r2SCAN+rVV10 gives monoclinic C$_2$H$_8$N$_4$O$_3$ (P2$_1$/c) a first-neighbor distance r(H–O) of 0.98 Å, a first-neighbor distance r(H–N) of 1.01 Å, a first-neighbor distance r(C–O) of 1.26 Å and a first-neighbor distance r(C–N) of 1.32 Å.

r²SCAN predicts that monoclinic GaNiLa$_2$ (P2$_1$/m) has a first-neighbor distance r(Ni–Ga) of 2.57 Å and a first-neighbor distance r(La–Ni) of 2.64 Å.